Crystal	Space group	System	Theory	V/N [Å^3/atom]
SrPbCl4	R-3m, no. 166	+1.5% uniaxial strain along [11-20]	PET-MAD-S 1.6 (machine-learned potential)	28.7